DFT results

A (0 1 0) slab of orthorhombic TiPtSi (space group No. 62) (d_slab = 7.6 Å) was studied in CHGNet 0.3.0+D3(BJ) (machine-learned potential), where its surface energy equals 1.63 J/m².